GeOF2 in P21 was studied in r2SCAN+rVV10, where its volume equals 13 Å³ per atom.

Ti6Si2B in P-62m was studied in DFT-r2SCAN, where its states at the Fermi level per eV per atom of its element (Ti 3d) equals 0.70, its states at the Fermi level per eV per atom of its element (Si 3p) equals 0.094 and its states at the Fermi level per eV per atom of its element (B 2p) equals 0.043.

Within DFT-r2SCAN, Ta2PtAl in P4mm is found to have a reflectance (450 nm) of 53 %, a reflectance (550 nm) of 61 %, a reflectance (633 nm) of 60 % and a reflectance (650 nm) of 59 %.

BaCu(SeO3)2 in Pmn21 was studied in DFT-r2SCAN, where its elastic constant (C11) equals 77.0 GPa, its elastic constant (C12) equals 33.2 GPa, its elastic constant (C13) equals 33.3 GPa, its elastic constant (C22) equals 51.6 GPa, its elastic constant (C23) equals 29.5 GPa and its elastic constant (C33) equals 92.9 GPa.

Within DFT-HSE06, RbBa2Nb3O10 in P4/mmm is found to have a calculated least direct gap of 3.22 eV and a calculated band gap with spin-orbit coupling of 2.80 eV.

Ba2PdH2S10O34 in P-1 was studied in DFT-r2SCAN, where its calculated least direct gap equals 2.08 eV.

Fe3V2W(PO4)6 in R3 was studied in r2SCAN+U, where its magnetisation equals 0.11 T.

Within r2SCAN+rVV10 shifted to the HSE06 gap, gypsum (CaSO4·2H2O) is found to have an onset of direct absorption at 1 per μm of 8.28 eV, a calculated onset above band gap of 0.71 eV, an onset of direct absorption at 10 per μm of 9.27 eV, a direct absorption at 589 nm of 0.00 per μm and an efficiency of an ideal solar cell 0.5 μm thick by direct absorption of 0.0 %.

Within DFT-r2SCAN, Sc3PtC in Pm-3m is found to have a states at Fermi level with spin-orbit coupling of 0.76 per eV per atom and a cohesive energy with spin-orbit coupling of 5.77 eV/atom.

LaCu2GaP in I4mm was studied in DFT-r2SCAN, where its electrons per atom (filled shells, Ga 4s) equals 1.2, its band centre from the Fermi level (filled shells, Ga 4s) equals -6.84 eV, its electrons per atom (filled shells, Ga 4p) equals 2.4, its band centre from the Fermi level (filled shells, Ga 4p) equals -2.85 eV, its electrons per atom (filled shells, P 3p) equals 3.8 and its band centre from the Fermi level (filled shells, P 3p) equals -4.07 eV.

Within r2SCAN shifted to the HSE06 gap, Pr5C2Cl9 in P-1 is found to have a refractive index at 589 nm (at 50° from b) of 2.39, a refractive index at 589 nm (at 20° from a) of 2.45 and a refractive index at 589 nm (nearly perpendicular to the ab plane) of 3.07.

TlPdH2F8 in P-1 was studied in r2SCAN+rVV10, where its hole density of states mass equals 13 m_e, its effective density of valence states at 300 K equals 1.2e+21 per cm³ and its distance to the next valence band of its spin equals 0.47 eV.